First-principles data

* PtNi3Al4 (Im-3m): PBEsol+DMFT largest screened d-shell local moment in the paramagnetic phase 0.042 μ_B, highest instantaneous on-site magnetic moment of the d electrons 0.935 μ_B, QP mass enhancement 1.139
* wurtzite ZnSe: RPA@r2SCAN E_f -0.9 eV atom⁻¹ [experiment: ZnSe (F-43m): formation enthalpy = -163 kJ/mol (298 K)]
* Rh2MnSe6 (C2/m): AM05 density of electronic states g(E) within roughly 0.2 eV on either side of the Fermi level 0.441 states/eV per atom, spin polarization near EF -37.85 %, largest atomic spin magnetic moment 1.880 μ_B
* AgCu7 (Fm-3m): revTPSS density of electronic states g(E) within roughly 0.2 eV on either side of the Fermi level 0.319 states/eV per atom
* Ta5Cr2 (R-3m), +1.5% (0001) biaxial strain, out-of-plane dimension fixed: optPBE-vdW density of electronic states g(E) within roughly 0.2 eV on either side of the Fermi level 1.143 states/eV per atom, strain energy Es 9.890 meV per atom, ⟨σ∥⟩ (tension positive) 6.286 GPa
* Nb2Sn2S7Se (P3m1), at a pressure of 1 GPa: v2-sregTM density of electronic states g(E) within roughly 0.4 eV on either side of the Fermi level 0.351 states/eV per atom
* SrMnAlIn2 (P4/mmm): PET-OMat-S (machine-learned potential) (remark: not the ground state) Voigt–Reuss–Hill shear modulus 28.79 GPa, VRH Young's modulus 73.19 GPa, c11 163.5 GPa, c12 -4.36 GPa, c13 1.10 GPa, c33 157.3 GPa
* CrAl3 (I4/mmm), uniaxially strained by -2% along [001]: DFT-PBEsol (remark: not the ground state) lattice constant a 3.810 angstrom, length of lattice vector c 15.63 angstrom, ρ_calc 3.892 g/cc, average nearest-neighbor distance ⟨dNN⟩ 2.694 angstrom, shortest Cr nearest-neighbour distance 2.694 angstrom, maximum distance from Cr to its first-shell neighbors 2.750 angstrom
* Tb3Ga5O12 (Ia-3d): r2SCANh calculated Eg 2.5 eV
* MgZnGe (P63/mmc): OFR2 E_f -0.1 eV atom⁻¹
* ScAuLiAl (F-43m): DFT-r2SCAN c44 90.11 GPa, Poisson's ratio νH in the Hill approximation 0.236, polycrystalline longitudinal sound velocity 5.138 km/s, transverse elastic wave velocity in the polycrystal 3.020 km/s, Debye temperature from elastic constants 392.2 K
* WMnFeZn (F-43m): OFR2 E_f 0.1 eV atom⁻¹
* CdGaPSe (R3m): vdW-DF2 lowest optical-branch frequency at the BZ center (negative for an imaginary mode) 45.60 cm^-1
* MoTiGaC (P-3m1): DFT-r2SCAN E_f -0.5 eV atom⁻¹
* BeMg6Te7 (R3): DFT-PBEsol Debye temperature from elastic constants 197.7 K
* HfSnPt2S8 (P2/m), +2% (001) biaxial strain, out-of-plane dimension fixed: DFT-r2SCAN density of electronic states g(E) within roughly 0.4 eV on either side of the Fermi level 0.195 states/eV per atom
* A15 V3Ge (Pm-3n): PET-OMat-S (machine-learned potential) (remark: without LO-TO splitting) highest-frequency Γ mode without LO–TO splitting 252 cm^-1
* Cs2TlAlCl6 (Fm-3m), +1.5% (111) biaxial strain, out-of-plane dimension fixed: TASK harmonic average of the effective mass of holes over crystal directions 1.693 mₑ
* SiCl4 (I-43m), at a pressure of 1 GPa: r2SCAN0 calculated Eg^dir 8.602 eV
* Cu2HgSnS3Te (Cm), +1.8% shear strain between [001] and [010]: DFT-PBEsol (remark: doubtful: the average over energy may be far from the value at the Fermi level itself, and can even change the other way) density of electronic states g(E) within roughly 0.2 eV on either side of the Fermi level 0.069 states/eV per atom
* CrAsS4, sheet: DFT-PBEsol average nearest-neighbor distance ⟨dNN⟩ 2.325 angstrom, thickness excluding van der Waals radii 2.731 angstrom, lattice constant a 6.585 angstrom, lattice parameter b 11.96 angstrom, mean As-site bond distance (CN = 4) 2.396 angstrom
* spinel Ni2GeO4, uniaxially strained by -3% along [110]: rigid-ion Morse (force field) strain energy Es 7.589 meV per atom, σ_uniaxial (tensile > 0) -8.129 GPa
* Bi2CN2O2 (P6_3/mmc): DFT-r2SCAN E_f -0.6 eV atom⁻¹
* YF3 (Pmmn): PBE0-1/3 calculated Eg 11.0 eV